First-principles data

perovskite rubidium copper trifluoride (I4/mcm, no. 140) | GGA-PBEsol | bulk modulus B: 41 GPa
GdPtSi, (110) slab, film thickness ~7 Å | HSE06 hybrid DFT | calculated Eg: 0.00 eV
silicon (P2₁/m, no. 11), (010) face, d_slab = 5.8 Å, hydrogen termination | N12-SX | calculated Eg: 3.14 eV; vs expt.: bulk Si (phase not stated): band gap 1.12 eV (near room temperature)
Ti₂Ta₂Ru₃Cu (R3m, no. 160), neutral tantalum antisite on the ruthenium site (site 2 of 3), periodic cell with 32 atoms | GGA-PBEsol | mean density of states in a window of roughly ±0.4 eV centred on EF: 0.631 states/eV per atom
potassium hexafluoroiridate(IV) (P-3m1, no. 164), neutral vacant fluorine site, 27-atom simulation cell, with respect to the elemental phases | DFT-LDA (remark: doubtful: it includes the strain energy of another functional's geometry) | E_f: 4.52 eV
Nb₂AlMo (Fm-3m, no. 225) | r2SCAN meta-GGA | mean density of states in a window of roughly ±0.4 eV centred on EF: 0.838 states/eV per atom
WTi₂O₆ (P-31m, no. 162), (10-10) face, film thickness 12.9 Å | r2SCAN meta-GGA | mean density of states in a window of roughly ±0.2 eV centred on EF: 0.333 states/eV per atom | spin polarization near EF: 89.75 % | maximum site-projected spin moment: 0.681 Bohr magnetons
La₂PbCl₂ (P-3m1, no. 164) | r2SCAN+D3(BJ) | a-axis length: 4.701 angstrom | cell length c: 8.043 angstrom
TaSiP, (100) slab, ~8 Å thick, indexed on the ordered crystal's axes | GGA-PBEsol | a-axis length: 3.400 angstrom | b: 7.688 angstrom | mean nearest-neighbor separation: 2.493 angstrom | thickness d from the bottommost to the topmost atom: 7.005 angstrom
InGaAl₄P₆ (P3m1, no. 156) | r2SCAN meta-GGA | a-axis length: 3.918 angstrom | cell length c: 19.24 angstrom
Cu₃SiTe₄ (I-42m, no. 121), cobalt-for-copper substitution (site 2 of 2), substitution level 1/12 | r2SCAN meta-GGA | substitution energy: 0.24 eV
Sr₂B₂S₅ (P1, no. 1), neutral boron antisite on the sulfur site (site 3 of 5), 36-atom simulation cell, with respect to the elemental phases | MACE-MPA-0 (machine-learned potential) | E_f: 4.79 eV